compound & symmetry & method & remark & magnetic moment [μB/atom] \\
\hline
Zr$_2$CsTe$_6$ & Immm, No. 71 & r2SCAN+rVV10 & - & 0.00 \\
Tb2CdTl3 & P3m1 & r2SCAN meta-GGA & 4f moments left out & 0.00 \\
Li$_2$HPO$_4$ & Pmn2$_1$, No. 31 & r2SCAN meta-GGA & - & 0.00 \\
Sn$_5$SiO$_{12}$P$_2$ & Iba2, No. 45 & r2SCAN+rVV10 & - & 0.00 \\
BiTaO4 & C2/c & DFT (PBEsol) & - & 0.00 \\
Th2Si & I4/m & r2SCAN meta-GGA & - & 0.00 \\
MgPdF6 & R-3 & DFT (PBEsol) & - & 0.00 \\
CuAc$_2$RbSeS$_3$ & Cmcm, No. 63 & r2SCAN meta-GGA & - & 0.00 \\